* Cu2HfIn [Fm-3m], (111) surface, ending in Cu over Hf: r2SCAN meta-GGA workfunction 5.00 eV
* HfZr₂Si₂(201) surface [P4/mbm], outermost layer Si, subsurface Zr: r2SCAN meta-GGA workfunction 4.08 eV
* C15 NbCr₂(100) surface [Fd3̄m], outermost layer 2 Cr, subsurface Nb: r2SCAN meta-GGA workfunction 4.05 eV
* GdB12 [Fm-3m], (100) surface, ending in GdB4 over 4 B: r2SCAN meta-GGA workfunction 3.64 eV
* Ca₂Ir₂InSn₃(100) surface [Cm], outermost layer Ca, subsurface 2 Sn: r2SCAN meta-GGA workfunction 3.01 eV
* V5Ga2C3 [R-3m], (0001) surface, ending in Ga over V, C and V: r2SCAN meta-GGA workfunction 4.29 eV
* Ca₆NbO₈(110) surface [Fm3̄m], outermost layer a half layer of Ca, subsurface 2 O: r2SCAN meta-GGA workfunction 2.76 eV
* Ca6Cu2Sn7 [C2/m], (100) surface, ending in Ca over Sn: r2SCAN meta-GGA workfunction 3.52 eV